First-principles data

## the reaction RhCl(CO)2* → Rh(CO)2* + Cl* on Si-terminated MnP-type RhSi(011) (axes b < a < c) precovered with 7.6 CH3 per nm², 1.58 nm² cell
rev-vdW-DF2 results
remark: the barrier may be too high, as the path starts above the reactants' lowest state; the layer rearranges into a higher form than its reference, and a lower one may exist; the search may have missed a lower arrangement of the layer
Rh-Cl distance in the transition state (breaking bond): 2.96 Å
magnitude of the transition state's imaginary frequency (rigid slab): 19 cm-1
net Bader charge on the adsorbate in the transition state: -1.21 e
zero-point correction to the forward barrier: -0.02 eV

## RhCl₃* → RhCl₂* + Cl* on Rh(111) already carrying 11.9 × 10¹⁴ H adatoms/cm², A = 1.01 nm²
rev-vdW-DF2 results
Rh-Cl distance in the transition state (breaking bond): 3.12 Å
magnitude of the transition state's imaginary frequency (rigid slab): 84 cm-1
net Bader charge on the adsorbate in the transition state: -0.71 e
zero-point correction to the forward barrier: -0.01 eV